0.5 ML O(3-fold hollow)/W(110)-(2×1), surface W atom (bonded to H, 2 O and 10 W; 1.1 Å below the adsorbate-free surface's top heavy atom) beside the adsorbed product of the step NH3 → NH2* + H* (NH3 dissociates at a bond to H), coverage 0.88 per nm²
functional: r2SCAN ΔSCF on r2SCAN+rVV10 geometries
remark: its lab check passed, but had no case like this; the product may have lower forms
W 4f7/2 BE (vs. EF, one-point calibration to experiment): 31.80 eV
ΔEB(W 4f7/2) relative to the substrate line: 0.41 eV
initial-state contribution to the W 4f7/2 core-level shift relative to the substrate peak: 0.48 eV
ΔBE_final(W 4f7/2) vs. substrate peak: -0.07 eV